First-principles data

Compound, Space group, System, Theory, Remark, Specific surface energy [J/m^2]
(010)-oriented Hf2CuGe surface, "P2_1/m, monoclinic", 7.5 Å film, HSE06 hybrid DFT, doubtful: it includes the strain energy of another functional's geometry, 1.98
(100)-oriented Ca4BiTe2Br surface, "I4/mmm, tetragonal", 15.7 Å film, PET-OMAD-S (machine-learned potential), -, 0.32
(001)-oriented CaLaSi2 surface, "Cmcm, orthorhombic", 16.4 Å film, r2SCAN meta-GGA, -, 1.00
Fe2Pt3, Fdd2, "(100) surface, 6.9 Å film", PET-OMat-S (machine-learned potential), -, 1.49
Cr2O3, Immm, "(010) surface, 5.8 Å film", r2SCAN meta-GGA, not the ground state, 1.43
(11-20)-oriented AlSnS2 surface, "R-3m, rhombohedral", 5.2 Å film, BLYP, doubtful: it includes the strain energy of another functional's geometry, 0.30
(010)-oriented TaRhP surface, "Pnma, orthorhombic", 7.5 Å film, r2SCAN+SOC, doubtful: it includes the strain energy of another functional's geometry, 2.22
(11-20)-oriented CaNbO3 surface, "R3c, rhombohedral", 11.1 Å film, MACE-MPA-0 (machine-learned potential), -, 0.98
Mn2Pt5Zn, Pbam, "(100) surface, 13.6 Å film", MACE-MPA-0 (machine-learned potential), -, 1.95
(100)-oriented CdHg4S2Se3 surface, "Imm2, orthorhombic", 8.5 Å film, PET-OMAD-S+D3(BJ) (machine-learned potential), -, 0.44
(010)-oriented Hg3Zn2Te5 surface, "Imm2, orthorhombic", 11.2 Å film, HSE06 hybrid DFT, -, 0.14
Ca2PbSnO6, P21/c, "(010) surface, 5.8 Å film", r2SCAN+rVV10, -, 1.36
(010)-oriented Pt2B surface, "Fddd, orthorhombic", 6.4 Å film, r2SCAN meta-GGA, -, 1.58
YCrO3 (yttrium chromite), "Pnma, orthorhombic", "(001) facet, 7.8 Å film", PBEsol+U, not the ground state; doubtful: it includes the strain energy of another functional's geometry, 1.85
(010)-oriented MoPd5 surface, "Cmmm, orthorhombic", 17.4 Å film, DFT-LDA, doubtful: it includes the strain energy of another functional's geometry, 1.94
La2Fe2P2N, C2/m, "(110) surface, 3.5 Å film", DFT (PBEsol), -, 1.43